{"formula": "zinc-blende SiGe", "sg": "F-43m, #216", "case": "vanadium at an interstitial site, an ordered alloy, charge +2, spin 3/2, about Td symmetry, nucleus: V with 4 Si at 2.51 Å and 6 Ge at 2.81 to 2.82 Å, part of the defect and with the most spin", "xc": "PBEsol on HSE06 geometries", "remark": "transition-metal guests' couplings missed their lab check; the orbital term is left out, and may be large", "isotropic hyperfine constant a_iso of vanadium-51 [MHz]": -49.6, "⁵¹V anisotropic hyperfine coupling constant b (A∥ = A_iso + 2b) [MHz]": 0.00}
{"formula": "4H-SiC", "sg": "P63mc", "case": "Al on Si's site next to vanadium (V, which isn't a vacancy) on Si's site, 4H polytype, charge -1, spin 1/2, on the hexagonal site of Si and the quasi-cubic site of Si, about Cs symmetry, nucleus: V with 4 C at 1.92 to 1.98 Å, part of the defect and with the most spin", "xc": "PBEsol on HSE06 geometries", "remark": "transition-metal guests' couplings missed their lab check; the orbital term is left out, and may be large", "isotropic hyperfine constant a_iso of vanadium-51 [MHz]": -59.4, "⁵¹V anisotropic hyperfine coupling constant b (A∥ = A_iso + 2b) [MHz]": -81.6}